Computed values

Formula & Symmetry & System & Method & Remark & Result \\
\hline
Ca$_2$SrAs$_2$ & P$\bar{3}$m1 & -1.2% biaxial strain parallel to (0001) & r2SCAN & - & cell parameter a 4.753 angstrom; c lattice constant 7.733 angstrom; calculated density 3.487 g/cm^3; mean nearest-neighbor separation 2.968 angstrom; d$_{min}$(Ca–first shell) 2.878 angstrom; d$_{max}$ from Ca to its first coordination shell 3.098 angstrom \\
zirconium diantimonide & P4/nmm & - & MS1 & - & density of electronic states g(E) within roughly 0.2 eV on either side of the Fermi level 0.403 states/eV per atom \\
Al$_4$P$_2$AsSb & Pmm2 & - & PBEsol & doubtful & static ε$_r$ 11.8 \\
ZnCoRuTa & F$\bar{4}$3m & - & LAK & - & density of electronic states g(E) within roughly 0.2 eV on either side of the Fermi level 0.109 states/eV per atom \\
CdInGaSe2Te2 & C2 & at 4 GPa & r2SCAN & - & cell parameter a 8.305 angstrom; lattice parameter b 11.11 angstrom; c lattice constant 5.950 angstrom; calculated density 5.925 g/cm^3; mean nearest-neighbor separation 2.514 angstrom; d$_{min}$(Ga–first shell) 2.410 angstrom \\
WRu2Ni & P4/mmm & - & r2SCAN & - & density of electronic states g(E) within roughly 0.4 eV on either side of the Fermi level 0.641 states/eV per atom \\
MgZn3Se4 & P-43m & - & HSE06 & - & frequency of the lowest Γ-point optical mode (negative values denote imaginary frequencies) 66.73 cm⁻¹ \\
nickel monosilicide & Pmmn & - & PBEsol & - & frequency of the lowest Γ-point optical mode (negative values denote imaginary frequencies) 180.6 cm⁻¹ \\
BiNaSSe & R3m & - & r²SCAN+D3(BJ) & - & average volume per atom 24.8 Å^3/atom \\
rock-salt zinc(II) oxide & - & sheared by +3.6% between the [110] and [001] axes & MACE-MPA-0+D3(BJ) (machine-learned potential) & - & elastic strain energy 3.595 meV/atom; shearing stress 3.202 GPa \\
ordered Sn$_{0.25}$Ge$_{0.125}$Si$_{0.625}$ & P3m1 & +0.8% biaxial strain parallel to (0001) & r2SCAN & - & frequency of the lowest Γ-point optical mode (negative values denote imaginary frequencies) 49.85 cm⁻¹ \\
BiTeF & P3m1 & +0.8% uniaxial strain along [11-20] & r²SCAN0 & - & computed band-gap energy 2.39 eV \\
ordered ZnSe$_{0.75}$Te$_{0.25}$ & R3m & - & PET-OMat-S (machine-learned potential) & - & average volume per atom 25.1 Å^3/atom \\
InK$_2$CsCl$_6$ & R$\bar{3}$ & - & vdW-DF3-opt1 & - & formation energy -1.84 eV atom⁻¹ \\
AlZnB$_4$ & P6/mmm & - & TM & - & average volume per atom 8.6 Å^3/atom \\
Sn4P7N & R3 & - & PET-OMAD-S (machine-learned potential) & - & average volume per atom 19.6 Å^3/atom \\
Ca2Ag2SeTeF2 & P4mm & - & HSE06 & without LO-TO splitting & highest-frequency Γ mode without LO–TO splitting 287 cm⁻¹ \\
TaTl$_3$Te$_4$ & I$\bar{4}$3m & - & HSE06 & - & frequency of the lowest Γ-point optical mode (negative values denote imaginary frequencies) 27.73 cm⁻¹ \\
BeCd3Te4 & I-42m & - & HSE06 & - & computed minimum vertical band gap 1.998 eV \\
Gd2BiO2 & I4/mmm & +1% uniaxial strain along [001], other dimensions held & PBEsol+U & - & computed band-gap energy 0.00 eV \\
AlNbO4 & Cmmm & - & r²SCAN+D3(BJ) & - & frequency of the lowest Γ-point optical mode (negative values denote imaginary frequencies) -50.60 cm⁻¹; mean clamped-ion dielectric constant 4.701; isotropically averaged refractive index n(λ → ∞) 2.168 \\
La2In3AgS8 & Imm2 & - & r2SCAN & - & average distance from In to its 4 nearest neighbors 2.607 angstrom \\
magnesium cyanamide & R$\bar{3}$m & - & GW (G0W0 from r²SCAN) & - & computed minimum vertical band gap 6.878 eV \\
ordered Ga$_{0.75}$Al$_{0.25}$P & Amm2 & keeping the Ga$_3$AlAs$_4$ lattice & HSE06 & - & computed minimum vertical band gap 1.950 eV \\